- Pd$_2$Sn (#62), r2SCAN structure, axes b < a < c: LAK + Boltzmann transport with a constant mean free path (remark: the same calculation in r2SCAN missed its lab check; a component's sign depends on the scattering that is assumed) initial slope dρ_H/dB of the ordinary Hall resistivity for B ∥ a at 295 K (negative if electron-like) -0.936 ×10⁻¹⁰ m³/C, ordinary R$_H$ at 295 K (H ∥ b, low-field limit, negative if electron-like) -2.20 ×10⁻¹⁰ m³/C, normal Hall coefficient at 295 K in a weak magnetic field parallel to c (negative for n-type conduction) -0.177 ×10⁻¹⁰ m³/C, ordinary Hall coefficient R$_0$ in the weak-field limit at 295 K, averaged over directions (negative for electron-like carriers) -1.10 ×10⁻¹⁰ m³/C
- S-adsorbed Ni(111) (θ = 19.2 S/nm², initially adsorbate-free surface), 0.62 nm² cell: r2SCAN+rVV10 (remark: a rebuilt layer, which a real surface needn't reach; from a provisional projection; its electronic state is in doubt) ICOHP(S-Ni), mean for added S bonded to 3 Ni -2.98 eV, average S–Ni ICOBI of added S atoms coordinated to 3 Ni 0.48